Simulation summary

With optB88-vdW on rev-vdW-DF2 geometries, we obtain for an ordered monolayer of the silanetriol C18H40O3Si (O-H* + R-Si(OH)3 → O-Si(OH)2R* + H2O, R = octadecyl) on 4H-SiC(0001), with one OH on each top Si atom (remark: not checked against measurements; on the hexagonally stacked one of this polytype's two terraces; the silanes aren't cross-linked; a small difference, which magnifies errors; at one density or more, a proton has passed between the heads, so the equation gives their average form) a ΔE per added molecule (3.49 → 4.07 molecules/nm², ΔE < 0 favorable) of -2.8 eV.

With LAK on r2SCAN geometries, we obtain for an In atom (bonded to 5 O; 3.69 Å from the defect) at interstitial H (charge +1; as a hydroxyl; nearest metals Zn at 2.3 Å, In at 2.5 Å, Zn at 2.8 Å, In at 2.9 Å and Zn at 3.1 Å) in amorphous phase of InGaZnO4 (270 K/ps quench) (remark: such values missed their lab check, which had only other elements; a learned potential made the glass) a ¹¹⁵In C_Q of 189 MHz.

Calculations on the reaction GaCl3(g) → GaCl2* + Cl* (dissociative adsorption; GaCl2 goes to the P atom and Cl to the In atom) at the two atoms of one dimer (bare In and bare P) on bare InP (001) slab with a mixed-dimer 2×4 reconstruction (surface supercell of 2.77 nm²) with r2SCAN+rVV10 yield a Ga–P distance for the bond formed in the reaction, in the product of 2.23 angstrom and a Cl–In distance for the bond formed in the reaction, in the product of 2.38 angstrom.

With r2SCAN+rVV10, we obtain for the reaction GeH4(g) + Cl* → GeH3* + HCl(g) (exchange with a surface group; the two bonds swap partners) at a surface Si atom on Si(001)-2x1:Cl (surface supercell of 2.36 nm²) (remark: not checked against measurements) a barrier height referenced to the adsorbed state of 1.84 eV, an energy of the transition state above the separated reactants of 1.71 eV and a reverse barrier height with respect to the products in their adsorbed state of 1.11 eV.

With RPBE on r2SCAN geometries, we obtain for copper diffusion via vacancies in molybdenum nitride (MoN) in Pnma (substituting for Mo, with an Mo vacancy partner, cell setting b < c < a) (remark: not checked against measurements; the perfect host can distort, which makes this less sure; a structure wasn't relaxed in its final electronic state; activation energies built on it missed their lab check) a migration energy along [010] of 2.59 eV, an upper-bound migration barrier for diffusion in the (100) plane of 2.78 eV, an upper bound on the barrier to 3D long-range migration, Em of 3.04 eV and an E_saddle,max (solute hops) − E_min (solute–vacancy pair) of 2.59 eV.

Calculations on N on O's site in amorphous Ga2O3 (at an O site originally bonded to Ga at 1.83 Å, Ga at 1.91 Å, Ga at 1.92 Å) with DD-PBE0 (remark: a learned potential made the glass; not checked against measurements, and a related check on crystals missed; one site in one model) yield a (+/−) thermodynamic transition level below the conduction band edge of 2.34 eV and a (+/−) thermodynamic transition level above the valence band edge of 2.40 eV.

With RPBE//rev-vdW-DF2, we obtain for Al(CH3)F* on Ru(0001) (remark: the same calculation in rev-vdW-DF2 missed its lab check; some starts fell apart, so it may be short-lived) an E_form using solid Al and CH4, HF and H2 gases as references of -1.50 eV.

With r2SCAN+rVV10, we obtain for polar orthorhombic (Pca21) HfO2 ((001) film at -3% biaxial strain, uniform polarization reversal with oxygen crossing the cation planes, through Pbcm) a transition-state cell volume normalized per cation site of 31.62 Å3 and a calculated electronic band gap (at the transition state) of 4.53 eV.

Calculations on B diffusion along the Σ3(112)[1-10] symmetric tilt GB in bcc Mo with DFT (PBEsol) (remark: the same calculation in r2SCAN missed its lab check) yield an E_seg relative to the most stable bulk Mo site (negative = bound) of -1.29 eV.

With HSE06 ΔSCF on r2SCAN geometries, we obtain for Ta on Sn's site next to a vacancy of Sn in rutile SnO2 in P42/mnm (charge -3, atom: O with 1 Ta at 1.83 Å and 1 Sn at 1.99 Å, 1.8 Å from the defect) (remark: such values missed their lab check) a binding-energy shift of the O 1s photoemission peak from its position in the defect-free material of -1.57 eV.

Calculations on the gas-phase dissociation SnH(OMe) → Sn(OMe) + H with CCSD(T)//ωB97X-D3(BJ) (remark: not checked against measurements) yield a dissociation energy at 0 K of 2.68 eV.

Calculations on an inhibitor layer of acetone (bound by acetone → C3H5O* + ½ H2) on clean W(110) (A = 1.48 nm², θ = 0.7 molecules nm⁻²) with r2SCAN+rVV10 yield an E_vac − EF of 4.53 eV.

Calculations on α-WP2 (relaxed using the r2SCAN functional, b the shortest axis and a the longest) with r2SCAN + spin-orbit coupling + Boltzmann transport with a constant relaxation time (remark: the same calculation in r2SCAN missed its lab check on Hall coefficients for a constant mean free path; a component's sign depends on the scattering that is assumed; so anisotropic that a polycrystal's value can lie far from the mean) yield a low-field ordinary Hall constant at 295 K, averaged over field directions (positive if hole-like) of -6.43 ×10⁻¹⁰ m³/C.

Calculations on interstitial O2 in a-InGaZnO with In:Ga:Zn = 3:2:1 (site bordering a void, geometry at charge 0: spin-triplet O2, both O atoms without metal bonds) with DFT (r2SCAN) (remark: a learned potential made the glass; not checked against measurements, and a related check on crystals missed; one site in one model) yield an effective electron–electron correlation energy U of 0.56 eV.

Calculations on interfacial H at coincident Mo(110)/w-AlN(000-1) (N-terminated) (solute at its lowest-energy site, one per 0.84 nm², with AlN strained 1.4% and -0.6% to fit a 6:5 surface-cell match at 19.5° rotation) with DFT (r2SCAN) (remark: an idealized interface, with no sites tried inside the AlN) yield a smallest H-Mo spacing around the H solute of 1.82 angstrom, a smallest H-N spacing around the H solute of 2.32 angstrom, a QTAIM charge of the H solute of -0.45 e and a Voronoi volume of the H solute of 9.2 Å3.

Calculations on gaseous NbCl4(NHMe) (name: tetrachloro(methylamido)niobium) with B2GP-PLYP-D3(BJ)//ωB97X-D3(BJ) (remark: not checked against measurements) yield a vertical ionisation energy (VIE) of 10.03 eV, an electron affinity (vertical) of 2.30 eV, an AEA of 2.68 eV and a vertical detachment energy of the anion of 2.89 eV.

Calculations on Ge on W's site in free-standing monolayer 2H-WS2 with dielectric-dependent range-separated hybrid r2SCAN yield a highest stable charge state of 1 e and a lowest thermodynamically stable charge state of -2 e.

With transition-state theory on PBEsol with r2SCAN+rVV10's prefactor, we obtain for a single copper atom on the (111) face of iridium (remark: the same calculation in r2SCAN+rVV10 missed its lab check on barriers; only a scale, as the barrier is under 3 kT) a site-to-site jump frequency per path along the easiest direction at 400 °C of 1.4e+11 s⁻¹.

With transition-state theory on optB88-vdW//r2SCAN+rVV10, we obtain for the reaction N-H* + MoO2Cl2 → N-MoO2Cl* + HCl at a full inhibitor layer of butylamine (bound by BuNH2 → C4H11N*; 1.7 per nm²) on amorphous Si3N4 with 4.3 NH2 and 4.3 NH per nm² (1.16 nm² cell, gas at 10 Pa) (remark: not checked against measurements; an unconfirmed saddle; its edge-sharing tetrahedra may be unusually reactive; one patch of a glass that a learned potential made; the separated products may be too high; the slab has a lower form; with estimated vibrations) a common logarithm of the net per-site reaction rate in s⁻¹ at 250 °C, competition from other reactions ignored of 1.1, a common logarithm of the net per-site reaction rate in s⁻¹ at 400 °C, competition from other reactions ignored of 3.8 and a common logarithm of the net per-site reaction rate in s⁻¹ at 550 °C, competition from other reactions ignored of 3.8.

With RPA@PBEsol//rev-vdW-DF2, we obtain for C54 TiSi2 in Fddd (remark: not checked against measurements) a heat of formation of -0.50 eV atom⁻¹. Experiment gives TiSi2 (Fddd) a formation enthalpy of -42.9 kcal/mol (298 K).

With r2SCAN on r2SCAN+rVV10 geometries, we obtain for an O atom (bonded to H and C, and to Al of the surface) of intact adsorbed iPrOH on F-terminated amorphous Al2O3 (7.2 F nm⁻²) (θ = 0.90 nm⁻²) (remark: one small patch, and a learned potential made the glass; the surface is metastable, as it has a lower form) an initial-state Bader charge of O (no core hole) of -1.29 e, a Q_Bader of O (final state, incl. core-hole charge) of -0.93 e and a core-hole-induced increase in the adsorbate's Bader electron count (overestimates CT) of 0.10.

Calculations on the reaction H(g) → H(surface) on initially bare Ge(100), with buckled dimers (p(2×2)), after adsorbing 6.3 H per nm² (1.28 nm² cell) with r2SCAN+rVV10 (remark: this method missed its lab check on metals) yield an average ΔE of reaction over the coverage range from zero to the present coverage of -3.00 eV.

With r2SCAN+rVV10, we obtain for an N dangling bond (backed by three Ga) near the interface of Si3N4 on the polar faces of GaN (0.8 Å into the GaN from interface 2, the N face, (000-1), of GaN against Si3N4, total charge 0, reaction: N-H + H′2 → N-H′ + HH′) (remark: one path at one site in one model; more than one step, with one saddle converged; not checked against measurements) a saddle-point energy measured from the neutral passivated site and a gas-phase H2 molecule at infinite separation of 1.74 eV.

With ωB97X-D3(BJ), we obtain for an intermediate of the gas-phase ligand exchange MoF6 + Al(N(CH3)2)3 → Mo(N(CH3)2)F5 + Al(N(CH3)2)2F (singlet, with both the old and the new bonds) a r(Mo–F) of the scissile bond of 2.17 angstrom, a Mo-F Mayer bond order (bond broken by the reaction) of 0.41, a r(Al–N) of the scissile bond of 1.99 angstrom, an Al-N Mayer bond order (bond broken by the reaction) of 0.52, a Mo-N internuclear distance for the bond formed in going from reactants to products of 2.17 angstrom and a Mayer bond index of the Mo-N bond that the reaction creates of 0.79.